| Compound | Symmetry | System | Theory | Result | experiment |
|---|---|---|---|---|---|
| corundum-type In2O3 | R-3c | (0001) surface, 7.3 Å film | GW (G₀W₀@r2SCAN) | calculated energy band gap 3.59 eV | bulk In2O3 (corundum (α), R-3c): optical gap 3.7 eV |
| Ta4NbW | P4/mmm | (101) surface, 9.3 Å film | DFT (r2SCAN) | surface energy per unit area 2.96 J/m2 | - |
| Sn3Ge2Si7 | P3m1, #156 | Sn_Ge^× (next to 4 Si), 48-atom cell | HISS | calculated widest gap in the density of states around E_F 0.956 eV; calculated highest occupied to lowest unoccupied eigenvalue gap 0.956 eV | - |
| Cu2RhSc | I4/mmm, #139 | (100)-oriented surface, 3.7 Å film | hybrid DFT (HSE06) | calculated energy band gap 0.00 eV | - |